First-principles data

Compound	Space group	System	Method	Potential energy increase ΔU with respect to the ideal lattice after 38.89 fs [eV]	Potential energy increase ΔU with respect to the ideal lattice after 54.76 fs [eV]	Potential energy increase ΔU with respect to the ideal lattice after 84.01 fs [eV]	Potential energy increase ΔU with respect to the ideal lattice after 123 fs [eV]	Potential energy increase ΔU with respect to the ideal lattice after 184.73 fs [eV]	Potential energy increase ΔU with respect to the ideal lattice after 275.7 fs [eV]
SiC	#186	Si PKA, 4H stacking, struck atom on one of the non-equivalent sites with 4 C first neighbours, 0 K cell of 192 atoms, knock-on direction [0 1 -1 0.21], tilted 68° from the vector to a bonded neighbour, Si atom 2.6 Å ahead along the recoil line and 1.7 Å off it, individual trajectory with 24.8 eV initial kinetic energy	r2SCAN molecular dynamics	19.46	21.43	18.94	18.91	17.65	16.62